Simulation summary

Compound, Symmetry, Functional, Remark, Result
MgNbOsGa, F-43m, LDA, -, lowest zone-centre optic mode frequency (negative when imaginary) 165.9 cm^-1
NaLi2BN2, I4/mmm, r2SCAN, doubtful, directionally averaged hole effective mass (harmonic mean) 1.063 m_e